First-principles data

We ran rev-vdW-DF2 on the dissociation of adsorbed N(CH3)2 into adsorbed CH3NCH2 and H on the N-covered, Si-terminated Mo3Si(110) surface (14.8 N nm⁻²) (surface cell area 1.35 nm²) (remark: this method missed its lab check on clean surfaces' barriers; the surface itself rearranges; the layer rearranges into a lower form than its reference; the layer has a lower arrangement that the search missed; counts from the reactant's rearranged layer; may include a further rebuilding of the surface) and found that its activation barrier from the adsorbed reactant is 1.14 eV.

When the reaction Ti(CH3)2Cp2* → Ti(CH2)(CH3)Cp2* + H* on Si-terminated C54-TiSi2(111) precovered with 2.8 (Cp) per nm² (surface cell area 1.82 nm²) is calculated with r2SCAN+rVV10//rev-vdW-DF2 (remark: the same calculation in rev-vdW-DF2 missed its lab check on clean surfaces' barriers; the layer rearranges into a higher form than its reference, and a lower one may exist), the activation barrier from the adsorbed reactant is 1.11 eV and the energy of the transition state less that on the clean surface, both relative to the gas is 0.49 eV.

We ran r2SCAN+rVV10//rev-vdW-DF2 on the reaction Al(EtCp)I* → Al(EtCp)* + I* on Al-terminated NiAl(100) (remark: the same calculation in rev-vdW-DF2 missed its lab check; an adsorbate's ring lies on the surface, and has nearly left its metal; close to its periodic image, so may depend on the cell's size) and found that its activation barrier from the adsorbed reactant is 0.15 eV.

When the reaction SiH2Cl2* → SiH2Cl* + Cl* on Si-terminated IrSi(011) (axes b < a < c) precovered with 8.9 Cl per nm² (1.57 nm² cell) is calculated with r2SCAN+rVV10//rev-vdW-DF2 (remark: the same calculation in rev-vdW-DF2 missed its lab check on clean surfaces' barriers; the layer rearranges into a higher form than its reference, and a lower one may exist), the activation barrier from the adsorbed reactant is 0.76 eV, the reverse activation barrier from the separately adsorbed products is 0.75 eV and the energy of the transition state relative to the gas-phase reactant is 0.38 eV.

When the elementary step CH3CH2OH* → CH3CHOH* + H* on Ir(111) precovered with 1.9 cyclopentadienyl groups per nm² (surface cell area 1.61 nm²) is calculated with RPBE//rev-vdW-DF2 (remark: the layer has a lower arrangement that the search missed; the reactant is unbound in this method, so this means little), the activation barrier from the adsorbed reactant is 0.70 eV.

When the reaction HfCpCl3* → HfCpCl2* + Cl* on Si-terminated HfSi(210) (axes b < c < a) is calculated with rev-vdW-DF2 (remark: this method missed its lab check), the activation barrier from the adsorbed reactant is 0.38 eV and the energy of the transition state relative to the gas-phase reactant is -2.00 eV.

We ran r2SCAN+rVV10//rev-vdW-DF2 on the reaction AlCpI* → Al(Cp)* + I* on Al-terminated Ni2Al3(10-11) (remark: the same calculation in rev-vdW-DF2 missed its lab check) and found that its activation barrier from the adsorbed reactant is 0.10 eV.

We ran r2SCAN+rVV10//rev-vdW-DF2 on the reaction Al(dmap)Cl2* → Al(dmap)Cl* + Cl* on Al/Cu-terminated η2-CuAl(001) (axes b < c < a) (dmap: 1-dimethylamino-2-propoxide) (remark: the same calculation in rev-vdW-DF2 missed its lab check) and found that its activation barrier from the adsorbed reactant is 0.20 eV and its energy of the transition state relative to the gas-phase reactant is -2.02 eV.

When the reaction Al(CH3)3* → Al(CH3)2* + CH3* on Al-terminated γ-TiAl(110) precovered with 4.4 N(CH3)2 per nm² (surface cell area 1.37 nm²) is calculated with r2SCAN+rVV10//rev-vdW-DF2 (remark: the same calculation in rev-vdW-DF2 missed its lab check on clean surfaces' barriers; an adsorbed state may be short-lived; it may split as it lands; the saddle has no imaginary mode on a rigid slab; the layer rearranges into a higher form than its reference, and a lower one may exist; the slab's lower magnetic state isn't used), the activation barrier from the adsorbed reactant is 1.30 eV.

When the elementary step CH3CH2OH(ad) → CH3CHOH(ad) + H(ad) on acac-modified Mo(110) (ligand density 2.3 nm⁻²) (1.75 nm² cell, acac: acetylacetonate) is calculated with RPBE//rev-vdW-DF2 (remark: the layer has a lower arrangement that the search missed; the reactant is unbound in this method, so this means little), the activation barrier from the adsorbed reactant is 1.30 eV.

When the reaction IrCl(CO)3* → IrCl(CO)2* + CO* on Al/Ir-terminated IrAl(110) precovered with 7.8 H per nm² (surface cell area 1.02 nm²) is calculated with optB88-vdW//rev-vdW-DF2 (remark: the same calculation in rev-vdW-DF2 missed its lab check on clean surfaces' barriers; a bond is so stretched that an adsorbate may be little more than its pieces; an adsorbed state may be short-lived; the layer rearranges into a higher form than its reference, and a lower one may exist; further bonds break past the saddle), the activation barrier from the adsorbed reactant is 0.41 eV.

We ran RPBE//rev-vdW-DF2 on the elementary step CH3CCH* → CH3CC* + H* on the Al/Cu-terminated θ-CuAl2(101) surface and found that its activation barrier from the adsorbed reactant is 1.78 eV and its energy of the transition state relative to the gas-phase reactant is 0.57 eV.